Computed values

| Compound | Symmetry | System | Method | Result |
|---|---|---|---|---|
| Pt3PdTe8 | C2/m, no. 12 | neutral tellurium vacancy (site 2 of 3), vs. pure elements, 36 atoms/cell | DFT (PBEsol) | E_form 2.00 eV |
| Cd2HgSe3 | R3 | Zn substituting for Cd (site 2 of 2), 1 in 8 | hybrid DFT (HSE06) | calculated largest energy gap near the Fermi level 0.915 eV; calculated highest occupied to lowest unoccupied eigenvalue gap 0.915 eV |
| SrTiN2 | - | (100)-oriented film, approx. thickness 10 Å, Ge instead of the outermost Ti | mTASK | E_vac − E_VBM 3.49 eV |
| Zr2NiCu(100) slab | P21/m, no. 11 | 9.9-Å-thick slab | hybrid DFT (HSE06) | density of states within about 0.2 eV of the Fermi energy 0.651 states/eV per atom |
| Nb3WC4 | R-3m, no. 166 | tantalum substitutional on tungsten, 1-in-4 replacement | BEEF-vdW | density of states within about 0.4 eV of the Fermi energy 0.382 states/eV per atom |
| Sc2CoSiGe | C2/m | - | HISS | density of states within about 0.4 eV of the Fermi energy 0.389 states/eV per atom |
| Bi2S3 (bismuth trisulfide) | P-1, no. 2 | neutral bismuth vacancy (site 1 of 3), 30-atom cell, Bi-rich growth conditions | MACE-MPA-0 (machine-learned potential) | E_form 2.07 eV |
| MgTi4Rh5 | P4/mmm | (110) surface, 4.4 Å film | DFT (r2SCAN) | WF 4.24 eV |